Calculated properties

## CuAl2 in I4/mcm, iron-for-aluminum substitution
RPBE results
μ_Fe of the defect atom (local, > 0 if aligned with the cell moment): 2.63 μ_B

## IrGa2 in Cmcm, at the r2SCAN equilibrium geometry, lattice constants ordered a < c < b
r2SCAN + SOC results
mean Fermi velocity v_F: 8.32 ×10⁵ m/s

## α-quartz SiO2, copper-for-silicon substitution, most stable configuration of each charge state
HSE06 results
remark: the supercell may bias an open shell's anisotropy; not checked against measurements
ΔE_form at ε_vol = -1.5% (hydrostatic), q = -2, E_F at VBM: 38 meV
ΔE_form at ε_vol = +1.5% (hydrostatic), q = -2, E_F at VBM: -40 meV
E_form(ε_biax = -2%) − E_form(ε_biax = 0), (001) plane, q = -2, E_F = E_V: 112 meV
E_form(ε_biax = +2%) − E_form(ε_biax = 0), (001) plane, q = -2, E_F = E_V: -138 meV
ΔE_form (-1% strain, uniaxial stress ∥ [100], q = -2, E_F at VBM, most stable orientation): 7 meV
ΔE_form (+1% strain, uniaxial stress ∥ [100], q = -2, E_F at VBM, most stable orientation): -66 meV

## a 6-atom Au cluster on Ru(0001), with a quarter layer of O in hcp hollows (2×2), unreacted with the surface
RPBE results
remark: the same calculation in r2SCAN+rVV10 missed its lab check; a larger cell may hold a lower, longer shape
energy of the heaped or upright form less the flat-lying form: -0.09 eV

## gas-phase dissociation MoCl4(OMe)⁺ → MoCl3(OMe) + Cl⁺
ωB97M-V//ωB97X-D3(BJ) results
remark: not checked against measurements; far from the other functionals
dissociation energy at 0 K: 6.38 eV

## polar orthorhombic (Pca21) ZrO2 with Ba on 3.12% of the cation sites and compensating vacancies on 1.56% of the O sites, (111)-oriented film, ε = +3% (biaxial), one Zr31BaO63 special quasirandom structure, monodomain, x1 along the long cell axis, x3 along P referenced to fluorite
r2SCAN+rVV10 results
remark: not checked against measurements
stiffness tensor element c44: 69 GPa
stiffness tensor element c55: 40 GPa
stiffness tensor element c66: 76 GPa

## InGaZnO4 (amorphous, low density, 5.24 g/cm³), O atom (bonded to 2 In and 2 Ga; to 1 In and 2 Ga without the defect; 3.84 Å from the defect) at interstitial H (charge -1; as a hydroxyl; nearest metals In at 2.4 Å, In at 2.5 Å, Zn at 2.6 Å, Zn at 2.8 Å and Ga at 3.1 Å)
r2SCAN results
remark: such values missed their lab check; a learned potential made the glass; metals trap two of the electrons, and in HSE06 such forms are almost never as stable as charge +1; includes a lasting rearrangement of the glass
C_Q (e²qQ/h) of ¹⁷O: -4.68 MHz
quadrupole asymmetry parameter η: 0.40

## reactant complex of the gas-phase ligand exchange Si(CH3)3(N(CH3)2) + Zn(C2H5)2 → Si(CH2CH3)(CH3)2(N(CH3)2) + Zn(C2H5)(CH3), multiplicity: singlet
ωB97X-D3(BJ) results
ΔS with respect to the free reactants at 298 K and 1 bar: -193.3 J/(mol K)
length of the additional N-Zn bond between the two reactants: 2.29 angstrom
N-Zn Mayer bond order (extra bond between the reactants): 0.19
total Hirshfeld charge of the reactant 1 fragment: 0.17 e

## gaseous NiCp2, name: bis(cyclopentadienyl)nickel
ωB97X-D3(BJ) results
zero point energy (ZPE): 4.587 eV

## shorted MIM structure with ruthenium-terminated RuAl(001) plates and a (001)-oriented P4mm KNbO3 insulator, ferroelectric thickness 17 cation layers, KO terminal planes, CsCl-structure RuAl contacts strained to match the film, ideally abrupt interfaces, one domain
TASK on r2SCAN+rVV10 geometries results
remark: the same calculation in r2SCAN+rVV10 missed its lab check; the electrode is strained by up to 5.8%; sensitive to the k-mesh; carriers spilled into the film in r2SCAN+rVV10, so barriers and fields reflect a pinned band edge, not the interface; includes any change in the interface's bonding
ΔΦ_B for electrons (P away from electrode − P toward electrode): 0.52 eV

## perovskite SrHfO3 with 1 Sc for Hf and 1 interstitial H in 8 formula units, lowest arrangement found, stress-free, space group P1, pseudocubic axes a ≤ b ≤ c, single domain at 0 K and fixed strain
LDA results
remark: the same calculation in r2SCAN+rVV10 missed its lab check
orientationally averaged static dielectric constant: 26.4
static κ along the a axis: 24.3
total (electronic + ionic) dielectric constant along b: 26.0
static k value in the c direction: 29.0

## abstraction reaction MoF6 + H → MoF5 + HF in the gas phase
transition-state theory with Eckart tunneling on ωB97M-V//ωB97X-D3(BJ) results
remark: not checked against measurements
log10 of the per-collision reaction probability at 100 °C in the high-pressure limit: -5.6
log10 of the per-collision reaction probability at 200 °C in the high-pressure limit: -4.7
log10 of the per-collision reaction probability at 300 °C in the high-pressure limit: -4.1
log10 of the per-collision reaction probability at 400 °C in the high-pressure limit: -3.6

## Ni2Al3 in P-3m1, ruthenium-for-aluminum substitution, Wyckoff position 1a of Al
RPBE results
remark: not checked against measurements; it's magnetic in only some functionals
defect formation energy relative to the lowest-energy Ru site at the Ni-rich limit where a native defect becomes spontaneous: 3.04 eV
defect formation energy relative to the lowest-energy Ru site at the Al-rich limit where a native defect becomes spontaneous: 3.88 eV
E_f − E_f,min for Ru sites at mid-range chemical potentials: 3.34 eV

## the reaction CH3NC(CH2)NCH3* → CH3NCCH2* + CH3N* on Si-terminated IrSi(011) (axes b < a < c)
rev-vdW-DF2 results
remark: this method missed its lab check
barrier height from the adsorbed reactant to the transition state: 1.10 eV

## InP(110) clean surface, reaction Zn(CH3)2(g) → ZnCH3* + CH3* (dissociative adsorption; ZnCH3 goes to the P atom and CH3 to the In atom) at two bonded surface atoms (bare In and bare P), surface cell area 1.47 nm²
transition-state theory on HSE06-D3(BJ)//r2SCAN+rVV10 results
remark: r2SCAN+rVV10 missed its lab check on barriers
log10 k (s⁻¹) for barrier crossing from the adsorbed state, 400 °C: 9.6
log10 k (s⁻¹) for barrier crossing from the adsorbed state, 550 °C: 10.2
log10 k (s⁻¹) for barrier crossing from the adsorbed state, 700 °C: 10.6

## amorphous TiO2 surface with an OH density of 4.1 nm⁻², reaction O-H* + TiCl4 → O-TiCl3* + HCl at a full inhibitor layer of aniline (bound by aniline + OH* → C6H6N* + H2O; 2.7 per nm²), 1.46 nm² surface unit cell
r2SCAN+rVV10 results
remark: not checked against measurements; one patch of a glass that a learned potential made
energy of the transition state with respect to the separated reactants: -1.04 eV
activation barrier from the adsorbed state: 0.84 eV
transition-state destabilization by the inhibitor (positive if raised), inhibited minus uninhibited surface at their respective best sites: 0.04 eV
reaction energy from the separated reactants to the adsorbed products: -1.04 eV
overall reaction energy, separated reactants to separated products: -0.70 eV

## Hf2Si in I4/mcm, 0.2 at.% Si-rich
PBEsol + transition-state theory with r2SCAN vibrations results
remark: the same calculation in r2SCAN missed its lab check on diffusion in compounds; a lower path may exist
E_a of the formula-unit net-transport diffusivity (not tracer) at 300 °C, ∥ c: 4.29 eV
common logarithm of the c-axis net-transport diffusivity (not the tracer value) of whole formula units in cm²/s at 100 °C: -61.9
common logarithm of the c-axis net-transport diffusivity (not the tracer value) of whole formula units in cm²/s at 300 °C: -41.7
common logarithm of the c-axis net-transport diffusivity (not the tracer value) of whole formula units in cm²/s at 400 °C: -36.1

## Si in Fd-3m, interstitial B at the 90° Shockley partial, Burgers vector 1/6⟨112⟩, line along ⟨110⟩, glide plane (111), core structure: glide set, with the double-period reconstruction, one defect per 15.4 Å of line
HSE06 on r2SCAN geometries results
remark: the same calculation in r2SCAN missed its lab check; the core shifts or is rebuilt, so it depends on the defects' spacing
segregation energy to the dislocation with E_F at VBM + 0.09 eV, sign chosen so that positive means attraction: 1.49 eV
segregation energy to the dislocation with E_F at VBM + 0.97 eV, sign chosen so that positive means attraction: 2.39 eV

## an extra Cu atom in amorphous GeSe, charge +1, mean over cells
r2SCAN results
remark: not checked against measurements; a learned potential made the glass
activation barrier for moving 10 Å from the ground-state site: 0.76 eV

## atomic H adsorbed on Mo(110) precovered with 9.1 H per nm², 1.75 nm² cell
RPBE//rev-vdW-DF2 results
remark: the same calculation in rev-vdW-DF2 missed its lab check on clean surfaces; the clean surface's cell may differ in width
coverage-induced change in adsorption energy from the clean surface (positive if weaker): -0.03 eV

## aqueous conversion of [In(C2H6O7P2)(OH)(H2O)3] (octahedral, singlet, ligand bound by 2 phosphoryl O, protonated at alcohol O and phosphoryl O ×2) to [In(C2H6O7P2)(OH)(H2O)5] (pentagonal bipyramidal, singlet, ligand bound by 1 phosphoryl O, protonated at alcohol O and phosphoryl O ×2), balanced by liquid water; ligand, in any protonation state: 1-hydroxyethane-1,1-diphosphonate
ωB97M-V/SMD//B3LYP-D4 with 12 explicit outer waters and a learned potential's vibrations results
remark: not checked against measurements; unsure by about 10 kJ/mol
ΔG⦵ at 25 °C: 32.0 kJ mol⁻¹

## Sb-for-Si substitution at an undercoordinated Si site (three Si–N back bonds, one dangling bond) near the interface in SiO2-capped Si3N4, 6.8 Å into the a-Si3N4 from interface 1
HSE06 results
remark: one site in one model; a metastable level; the defect moves or rebonds away from this site; this method missed its lab check
trap energy E_T − E_V for the -1/-2 transition, with respect to the a-Si3N4 valence band: 2.52 eV

## rock-salt Al0.83Sc0.17N doped with 8.33 at.% In (cation basis), 0 GPa, Al36Sc8In4N48 quasirandom supercell, single configuration
HSE06 on r2SCAN+rVV10 geometries results
remark: this method missed its lab check
theoretical E_gap (counting any defect levels): 3.56 eV

## N_O defect in a-In-Ga-Zn-O with a cation ratio of In:Ga:Zn = 2:2:1, O site originally coordinated by two Ga at 1.82 and 1.86 Å and one Zn at 1.95 Å
HSE06 results
remark: a learned potential made the glass; not checked against measurements, and a related check on crystals missed; one site in one model
transition level ε(+/−) measured from the VBM: 1.94 eV

## Bi2Te3-type In2Te3 in R-3m, r2SCAN lattice parameters and atomic positions
HSE06 results
remark: without dispersion, so weakly bound layers or chains may lie too far apart
a-axis ρ₀λ figure of merit in the constant-mean-free-path approximation: 119 ×10⁻¹⁶ Ω m²
(ρ₀λ)_c, constant mean free path: 50.0 ×10⁻¹⁶ Ω m²
ρλ (constant λ, from direction-averaged σ): 81.6 ×10⁻¹⁶ Ω m²

## a shorted capacitor of polar (Pca21) Hf0.5Zr0.5O2 (001) between RuAl(110) electrodes, 8 cation planes thick, ordered alloy, CsCl-type RuAl strained to fit the film, abrupt single-domain model, polarization counted from cubic fluorite
r2SCAN+rVV10 results
remark: not checked against measurements
algebraically smaller principal strain of the electrode made commensurate with the film (compression negative): 1.6 %
higher principal misfit strain in the electrode fitted to the film (+ tensile, − compressive): 3.4 %

## reaction Ir(cyclo[CCH2CH2CHCHCH2CH2CH])(MeCp)* → Ir(MeCp)* + cyclo[CCH2CH2CHCHCH2CH2CH]* on Ir(111) precovered with 5.0 O per nm², 1.61 nm² surface supercell
optB88-vdW//rev-vdW-DF2 results
remark: the same calculation in rev-vdW-DF2 missed its lab check on clean surfaces' barriers; only an estimate, as no saddle converged; the clean surface's cell may differ in width; the clean surface's value is doubtful
transition-state energy relative to that on the clean surface, both referenced to the gas phase: 0.92 eV

## Al3Sc in Pm-3m, freestanding [100]-oriented nanowire, 0.92 nm in diameter,, longitudinal transport at 300 K, one 16-atom Al12Sc4 unit per period
r2SCAN results
remark: not checked against measurements; very sensitive to the Fermi level
G_ball (ΔE_F = -0.2 eV): 5.14 G₀
G_ball (ΔE_F = -0.1 eV): 5.27 G₀
G_ball (ΔE_F = +0.1 eV): 3.77 G₀
G_ball (ΔE_F = +0.2 eV): 5.60 G₀

## hydroxylated (-111) surface of monoclinic ZrO2, bearing 4.5 bridging OH groups per square nanometre, reaction O-H* + SiH(NMe2)3 → O-SiH(NMe2)2* + HNMe2 (first ligand exchange), surface cell area 1.33 nm²
RPBE//r2SCAN+rVV10 results
remark: not checked against measurements
reaction energy ΔE, separated reactants → separated products: 0.38 eV
reaction energy ΔE, separated reactants → separated products, at the most favorable site found: -0.42 eV
energy of reaction from isolated reactants to adsorbed products, before any product desorbs: 0.76 eV
ΔE_des of the gaseous product: -0.38 eV

## SnO2 (P42/mnm) with W on 3.12% of the Sn sites (8.6×10²⁰ cm⁻³), periodic array of neutral dopants, at the undoped r2SCAN lattice
r2SCAN results
remark: not checked against measurements
(E_F − E_CBM)_SOC − (E_F − E_CBM)_noSOC for the rigid-band pristine host with the same number of electrons: -0.001 eV

## gas-phase reaction SiH3OH → SiHOH + H2
rev-vdW-DF2//PBE0-D3(BJ) results
remark: the same calculation in ωB97M-V missed its lab check on main-group barriers
ΔH‡(298 K), single step: 235.6 kJ mol⁻¹

## N2H4 on Hf/N-terminated HfN(100)
optB88-vdW//rev-vdW-DF2 results
remark: the same calculation in rev-vdW-DF2 missed its lab check on binding energies; the program warned about an electronic state
G_ads (harmonic), 10 Pa, 200 °C: -0.21 eV
G_ads (harmonic), 10 Pa, 300 °C: 0.05 eV
G_ads (harmonic), 10 Pa, 400 °C: 0.30 eV